crystal	system	functional	remark	result
GaP (F-43m) with S on 3.12% of the P sites (7.7×10²⁰ cm⁻³)	periodic array of neutral dopants, at the undoped r2SCAN lattice, no spin-orbit coupling	LAK on r2SCAN geometries	not checked against measurements	EF − EC (rigid-band approximation, undoped host at the same electron concentration) 0.212 eV; rigid-band density of states at the Fermi level of the undoped host at the same electron concentration 5.9e+21 per eV per cm³
CH3NCH2* dissociation to CH3NCH* + H* on the RuAl(110) surface exposing both Al and Ru	-	r2SCAN+rVV10//rev-vdW-DF2	the same calculation in rev-vdW-DF2 missed its lab check; the slab's lower magnetic state isn't used	transition-state energy relative to the adsorbed reactant 0.01 eV; apparent activation barrier, referenced to the gas-phase reactant -2.14 eV
CH3C(CH2)NC adsorbed on the (111) face of NiSi terminated by both nickel and silicon and already bearing 13.0 silicon adatoms per square nanometer	supercell area of 1.16 nm²	r2SCAN+rVV10//rev-vdW-DF2	the same calculation in rev-vdW-DF2 missed its lab check on clean surfaces; the surface itself rearranges; the clean surface was searched harder than the layer	change in adsorbate binding energy from the clean surface (positive = weakened, negative = strengthened) 1.07 eV
fluorinated bixbyite In2O3(111) (F: 10.1 nm⁻²)	etch step *InF3 + *O + HF(g) + HF(g) → *InF3-F + *O-H + HF(g) (HF splitting its H-F bond over InF3 and O, with a second HF as the proton's relay), at a site with one In that starts bonded to O at 2.09, O at 2.17, O at 2.29, F at 2.11, F at 2.16 and F at 2.24 Å, 1.78 nm² cell	RPBE//r2SCAN+rVV10	not checked against measurements; a surface atom is also pulled from its site; the surface has many forms, and lower ones may exist	relative energy of the separated products (separated reactants = 0) 0.05 eV; reaction energy ΔEr (free reactants to adsorbed products, desorption excluded) -0.26 eV; desorption energy of the gas-phase product 0.31 eV